First-principles data

According to r2SCAN, YScN2 (R-3m) has a V/N of 13.0 Å^3/atom.